[scalar-relativistic r2SCAN] isolated system of one neutral selenium atom and one neutral lanthanum atom, lowest state found, E_int/Vnn, with Vnn the nuclear repulsion energy (remark: not checked against measurements; r2SCAN's free La atom has a configuration that isn't the lowest in CCSD(T)): φ(r = 1.1 Å) = 0.00599, φ(r = 1.2 Å) = 0.00442, φ(r = 1.3 Å) = 0.00322, φ(r = 1.4 Å) = 0.00232, φ(r = 1.5 Å) = 0.00162, φ(r = 1.6 Å) = 0.00108
[scalar-relativistic r2SCAN] isolated system of one neutral chlorine atom and one neutral titanium atom, lowest state found, E_int/Vnn, with Vnn the nuclear repulsion energy (remark: not checked against measurements; r2SCAN's free Ti atom has a configuration that isn't the lowest in CCSD(T)): φ(r = 1.4 Å) = 0.00299, φ(r = 1.5 Å) = 0.00163, φ(r = 1.6 Å) = 0.000597, φ(r = 1.8 Å) = -0.000763, φ(r = 2 Å) = -0.00155
[scalar-relativistic r2SCAN] isolated system of one neutral sodium atom and one neutral krypton atom, lowest state found, E_int/Vnn, with Vnn the nuclear repulsion energy (remark: not checked against measurements): φ(r = 1.8 Å) = 0.00156, φ(r = 2 Å) = 0.000852, φ(r = 2.2 Å) = 0.000467, φ(r = 2.4 Å) = 0.000263, φ(r = 2.6 Å) = 0.000155, φ(r = 2.8 Å) = 9.74e-05
[scalar-relativistic r2SCAN] isolated system of one neutral sulfur atom and one neutral ruthenium atom, lowest state found, E_int/Vnn, with Vnn the nuclear repulsion energy (remark: not checked against measurements): φ(r = 1.2 Å) = 0.00434, φ(r = 1.3 Å) = 0.00272, φ(r = 1.4 Å) = 0.00157, φ(r = 1.5 Å) = 0.000771, φ(r = 1.6 Å) = 0.000205, φ(r = 1.8 Å) = -0.000539
[scalar-relativistic r2SCAN] an isolated pair of neutral Ni and Ga atoms, lowest electronic state found, the interaction energy over the bare nuclei's repulsion (remark: not checked against measurements): φ(r = 0.25 Å) = 0.181, φ(r = 0.3 Å) = 0.141, φ(r = 0.35 Å) = 0.112, φ(r = 0.4 Å) = 0.0862, φ(r = 0.45 Å) = 0.0669, φ(r = 0.5 Å) = 0.0530
[scalar-relativistic r2SCAN] isolated system of one neutral sodium atom and one neutral gallium atom, lowest state found, E_int/Vnn, with Vnn the nuclear repulsion energy (remark: not checked against measurements): φ(r = 1.6 Å) = 0.00177, φ(r = 1.8 Å) = 0.00101, φ(r = 2 Å) = 0.000515, φ(r = 2.2 Å) = 0.000122, φ(r = 2.4 Å) = -0.000134, φ(r = 2.6 Å) = -0.000287
[scalar-relativistic r2SCAN] isolated system of one neutral chlorine atom and one neutral cadmium atom, lowest state found, E_int/Vnn, with Vnn the nuclear repulsion energy (remark: not checked against measurements; the basis may hold a barely bound electron too tightly): φ(r = 0.45 Å) = 0.0765
[scalar-relativistic r2SCAN] isolated system of one neutral cobalt atom and one neutral cesium atom, lowest state found, E_int/Vnn, with Vnn the nuclear repulsion energy (remark: not checked against measurements; r2SCAN's free Co atom has a configuration that isn't the lowest in CCSD(T)): φ(r = 1 Å) = 0.00707, φ(r = 1.1 Å) = 0.00480, φ(r = 1.2 Å) = 0.00328, φ(r = 1.3 Å) = 0.00223, φ(r = 1.4 Å) = 0.00151, φ(r = 1.5 Å) = 0.00100
[scalar-relativistic r2SCAN] an isolated pair of neutral Al and I atoms, lowest electronic state found, the interaction energy over the bare nuclei's repulsion (remark: not checked against measurements): φ(r = 2 Å) = -0.000270, φ(r = 2.2 Å) = -0.000701
[scalar-relativistic r2SCAN] isolated system of one neutral molybdenum atom and one neutral tungsten atom, lowest state found, E_int/Vnn, with Vnn the nuclear repulsion energy (remark: not checked against measurements; lacks spin-orbit coupling, which matters here): φ(r = 1.1 Å) = 0.00313, φ(r = 1.2 Å) = 0.00200, φ(r = 1.3 Å) = 0.00123, φ(r = 1.4 Å) = 0.000709, φ(r = 1.5 Å) = 0.000359, φ(r = 1.6 Å) = 0.000133
[scalar-relativistic r2SCAN] an isolated pair of neutral Tc and Sb atoms, lowest electronic state found, the interaction energy over the bare nuclei's repulsion (remark: not checked against measurements; r2SCAN's free Tc atom has a configuration that isn't the lowest in CCSD(T)): φ(r = 1.1 Å) = 0.00574, φ(r = 1.2 Å) = 0.00415, φ(r = 1.3 Å) = 0.00296, φ(r = 1.4 Å) = 0.00211, φ(r = 1.5 Å) = 0.00147, φ(r = 1.6 Å) = 0.000984
[scalar-relativistic r2SCAN] isolated system of one neutral phosphorus atom and one neutral antimony atom, lowest state found, E_int/Vnn, with Vnn the nuclear repulsion energy (remark: not checked against measurements; the basis may hold a barely bound electron too tightly): φ(r = 0.4 Å) = 0.0956
[scalar-relativistic r2SCAN] isolated system of one neutral molybdenum atom and one neutral hafnium atom, lowest state found, E_int/Vnn, with Vnn the nuclear repulsion energy (remark: not checked against measurements; lacks spin-orbit coupling, which matters here): φ(r = 1.8 Å) = 7.55e-06, φ(r = 2 Å) = -9.58e-05, φ(r = 2.2 Å) = -0.000121
[scalar-relativistic r2SCAN] isolated system of one neutral hafnium atom and one neutral bismuth atom, lowest state found, E_int/Vnn, with Vnn the nuclear repulsion energy (remark: not checked against measurements; lacks spin-orbit coupling, which matters here): φ(r = 2 Å) = 8.34e-05, φ(r = 2.2 Å) = -9.91e-06, φ(r = 2.4 Å) = -5.39e-05
[scalar-relativistic r2SCAN] isolated system of one neutral silicon atom and one neutral cadmium atom, lowest state found, E_int/Vnn, with Vnn the nuclear repulsion energy (remark: not checked against measurements): φ(r = 1.1 Å) = 0.00770, φ(r = 1.2 Å) = 0.00544, φ(r = 1.3 Å) = 0.00388, φ(r = 1.4 Å) = 0.00277, φ(r = 1.5 Å) = 0.00196, φ(r = 1.6 Å) = 0.00135
[scalar-relativistic r2SCAN] isolated system of one neutral sulfur atom and one neutral germanium atom, lowest state found, E_int/Vnn, with Vnn the nuclear repulsion energy (remark: not checked against measurements): φ(r = 0.5 Å) = 0.0686, φ(r = 0.6 Å) = 0.0455, φ(r = 0.7 Å) = 0.0301, φ(r = 0.8 Å) = 0.0207, φ(r = 0.9 Å) = 0.0147, φ(r = 1 Å) = 0.0105
[scalar-relativistic r2SCAN] isolated system of one neutral magnesium atom and one neutral rubidium atom, lowest state found, E_int/Vnn, with Vnn the nuclear repulsion energy (remark: not checked against measurements): φ(r = 1.1 Å) = 0.0116, φ(r = 1.2 Å) = 0.00906, φ(r = 1.3 Å) = 0.00703, φ(r = 1.4 Å) = 0.00544, φ(r = 1.5 Å) = 0.00422, φ(r = 1.6 Å) = 0.00331
[scalar-relativistic r2SCAN] pair of neutral Xe atoms in vacuum, lowest state found, E_int/Vnn, with Vnn the nuclear repulsion energy (remark: this method missed its lab check on noble gases' repulsion below 80 eV): φ(r = 0.35 Å) = 0.0863, φ(r = 0.4 Å) = 0.0689, φ(r = 0.45 Å) = 0.0556, φ(r = 0.5 Å) = 0.0454, φ(r = 0.6 Å) = 0.0302, φ(r = 0.7 Å) = 0.0214
[scalar-relativistic r2SCAN] an isolated pair of neutral Ge and Se atoms, lowest electronic state found, the interaction energy over the bare nuclei's repulsion (remark: not checked against measurements): φ(r = 0.6 Å) = 0.0372, φ(r = 0.7 Å) = 0.0248, φ(r = 0.8 Å) = 0.0160, φ(r = 0.9 Å) = 0.0107, φ(r = 1 Å) = 0.00730, φ(r = 1.1 Å) = 0.00505
[scalar-relativistic r2SCAN] an isolated pair of neutral Al and Mn atoms, lowest electronic state found, the interaction energy over the bare nuclei's repulsion (remark: not checked against measurements): φ(r = 1.6 Å) = 0.00136, φ(r = 1.8 Å) = 0.000407, φ(r = 2 Å) = -0.000109, φ(r = 2.2 Å) = -0.000339
[scalar-relativistic r2SCAN] isolated system of one neutral silver atom and one neutral hafnium atom, lowest state found, E_int/Vnn, with Vnn the nuclear repulsion energy (remark: not checked against measurements; lacks spin-orbit coupling, which matters here): φ(r = 1.1 Å) = 0.00334, φ(r = 1.2 Å) = 0.00231, φ(r = 1.3 Å) = 0.00160, φ(r = 1.4 Å) = 0.00109, φ(r = 1.5 Å) = 0.000746, φ(r = 1.6 Å) = 0.000502
[scalar-relativistic r2SCAN] isolated system of one neutral hydrogen atom and one neutral calcium atom, lowest state found, E_int/Vnn, with Vnn the nuclear repulsion energy (remark: not checked against measurements): φ(r = 0.05 Å) = 0.715, φ(r = 0.07 Å) = 0.641, φ(r = 0.1 Å) = 0.549, φ(r = 0.125 Å) = 0.486, φ(r = 0.15 Å) = 0.436, φ(r = 0.2 Å) = 0.361
[scalar-relativistic r2SCAN] isolated system of one neutral helium atom and one neutral scandium atom, lowest state found, E_int/Vnn, with Vnn the nuclear repulsion energy (remark: not checked against measurements): φ(r = 2 Å) = 0.00165, φ(r = 2.2 Å) = 0.00131, φ(r = 2.4 Å) = 0.00108, φ(r = 2.6 Å) = 0.000879, φ(r = 2.8 Å) = 0.000699, φ(r = 3 Å) = 0.000542
[scalar-relativistic r2SCAN] isolated system of one neutral neon atom and one neutral niobium atom, lowest state found, E_int/Vnn, with Vnn the nuclear repulsion energy (remark: not checked against measurements): φ(r = 0.2 Å) = 0.265, φ(r = 0.25 Å) = 0.206, φ(r = 0.3 Å) = 0.162, φ(r = 0.35 Å) = 0.128, φ(r = 0.4 Å) = 0.104, φ(r = 0.45 Å) = 0.0860